Calculated properties

| Crystal | Case | Theory | Remark | ΔG_ads (harmonic approximation, 200 °C, 10 Pa) [eV] | ΔG_ads (harmonic approximation, 300 °C, 10 Pa) [eV] | ΔG_ads (harmonic approximation, 400 °C, 10 Pa) [eV] |
|---|---|---|---|---|---|---|
| RuO₃ adsorbed on the Al/Ru-terminated RuAl(110) surface | - | RPBE//rev-vdW-DF2 | the same calculation in rev-vdW-DF2 missed its lab check on binding energies; some starts fell apart, so it may be short-lived | -2.51 | -2.23 | -1.95 |
| Al(dmap)(CH3)2 adsorbed on Al-terminated NiAl(100) | dmap: 1-dimethylamino-2-propoxide | rev-vdW-DF2 | this method missed its lab check on binding energies; some starts fell apart, so it may be short-lived | -0.71 | -0.39 | -0.08 |